Calculated properties

Calculations on Au on Ge's site in zinc-blende GeSi [F-43m] with r²SCAN with HSE06 band edges (remark: spin-orbit coupling matters here, and is left out; less sure for a partly filled d or f shell; a charge may not be stable) yield a transition level above valence band (-1/-2) of 0.99 eV and a transition level below conduction band (-1/-2) of 0.11 eV. Calculations on Co at a substitutional site (Co(Si)) in silicon (total magnetic moment 2 μB for q = -1 and 3 μB for q = -2) with DD-r²SCAN yield a transition level above valence band (-1/-2) of 0.97 eV and a transition level below conduction band (-1/-2) of 0.18 eV. Experimentally, Si (Fd-3m) has a defect level below the conduction band of 0.53 eV (for Co, acceptor, Co2- level). With HSE06 hybrid DFT, we obtain for Si on the Mo site (Si(Mo)) in 2H-molybdenum ditelluride (remark: a charge may not be stable) a transition level above valence band (-1/-2) of 1.13 eV and a transition level below conduction band (-1/-2) of 0.08 eV. With HISS, we obtain for Os on the Ga site (Os(Ga)) in gallium nitride (total magnetic moment 1 μB for q = +2 and 0 μB for q = +1) (remark: this method missed its lab check) a transition level above valence band (+2/+1) of 1.23 eV and a transition level below conduction band (+2/+1) of 2.83 eV. With HSE06 hybrid DFT, we obtain for Ge on the Be site (Ge(Be)) in wurtzite beryllium oxide [P63mc, no. 186] (remark: the host's gap may be too narrow) a transition level above valence band (+2/0) of 5.04 eV, a transition level below conduction band (+2/0) of 4.53 eV, a transition level above valence band (0/-1) of 7.35 eV, a transition level below conduction band (0/-1) of 2.21 eV, a transition level above valence band (-1/-2) of 7.66 eV and a transition level below conduction band (-1/-2) of 1.91 eV. Calculations on a complex of B at a substitutional site and Mg at a substitutional site (B(C)–Mg(C)) in carbon [Fd-3m, no. 227] (most stable geometry for each charge state) with r2SCAN meta-GGA yield a transition level above valence band (+1/0) of 0.88 eV, a pressure coefficient of the transition level's height above the valence band (+1/0) of 1 meV/GPa and a pressure coefficient of the transition level's depth below the conduction band (+1/0) of 4 meV/GPa. Calculations on As on the Zn site (As(Zn)) in MgZnO2 [Pmc21, no. 26] (ordered alloy) with r²SCAN with HSE06 band edges (remark: an unsure finite-size correction; the host's gap may be too narrow) yield a transition level above valence band (+3/+1) of 1.79 eV and a transition level below conduction band (+3/+1) of 2.07 eV. With rev-vdW-DF2, we obtain for an adatom of O on free-standing monolayer WSe2 (2H) under 2% biaxial compression (remark: the same atoms are lower as another defect; such values missed their lab check) a transition level above valence band (0/-1) of 1.84 eV, a transition level below conduction band (0/-1) of -0.29 eV and a transition level relative to the vacuum level (0/-1) of -3.40 eV. Calculations on W substituting for Hf in free-standing monolayer 1T-HfSe2 with r²SCAN+rVV10 (remark: such values missed their lab check) yield a transition level above valence band (+2/+1) of -0.38 eV, a transition level below conduction band (+2/+1) of 1.33 eV, a transition level relative to the vacuum level (+2/+1) of -6.27 eV, a transition level above valence band (+1/0) of 0.02 eV, a transition level below conduction band (+1/0) of 0.93 eV and a transition level relative to the vacuum level (+1/0) of -5.88 eV. With dielectric-dependent range-separated hybrid r²SCAN, we obtain for isolated Na adatom on an unsupported InSe monolayer (remark: a shallow level, mostly set by the cell's size; depends on the cell's size; such values missed their lab check) a transition level above valence band (+1/0) of 2.45 eV, a transition level below conduction band (+1/0) of 0.73 eV and a transition level relative to the vacuum level (+1/0) of -4.50 eV. Calculations on W atom occupying the B lattice site of a freestanding h-BN single layer with r²SCAN+rVV10 + SOC (remark: such values missed their lab check) yield a transition level above valence band (+2/+1) of -1.51 eV, a transition level relative to the vacuum level (+2/+1) of -7.55 eV, a transition level above valence band (+1/0) of 0.96 eV, a transition level relative to the vacuum level (+1/0) of -5.08 eV, a transition level above valence band (0/-1) of 4.59 eV and a transition level relative to the vacuum level (0/-1) of -1.46 eV. With rev-vdW-DF2, we obtain for substitutional defect Ba_Mo in an unsupported 2H-MoS2 sheet one monolayer thick (remark: such values missed their lab check) a transition level above valence band (-1/-2) of 1.89 eV, a transition level below conduction band (-1/-2) of -0.16 eV and a transition level relative to the vacuum level (-1/-2) of -4.27 eV. Calculations on a vacancy of N in free-standing monolayer ZrNCl (β) with rev-vdW-DF2 (remark: such values missed their lab check) yield a transition level above valence band (+2/+1) of 0.07 eV, a transition level below conduction band (+2/+1) of 1.84 eV and a transition level relative to the vacuum level (+2/+1) of -6.81 eV. With r²SCAN with HSE06 band edges + a hydrogenic model with r²SCAN's band mass, we obtain for an interstitial B atom (B(i)) in α-gallium oxide [R-3c, no. 167] (remark: a lower state may be missing; the host's gap may be too narrow) a transition level above valence band (+1/0) of 4.62 eV and a transition level below conduction band (+1/0) of 0.02 eV. With HSE06 hybrid DFT, we obtain for Ti substituting for S in free-standing monolayer 1T-SnS2 (remark: the same atoms are lower as another defect; an unsure charge correction; such values missed their lab check) a transition level above valence band (+2/+1) of 0.73 eV, a transition level below conduction band (+2/+1) of 1.79 eV and a transition level relative to the vacuum level (+2/+1) of -6.71 eV. With DD-r²SCAN, we obtain for an interstitial O atom (O(i)) in 4H-silicon carbide (total spin moment of 1 μB in the +1 charge state and 0 μB in the 0 charge state, with a metastable structure in the 0 charge state) a transition level above valence band (+1/0) of 0.79 eV and a transition level below conduction band (+1/0) of 2.71 eV.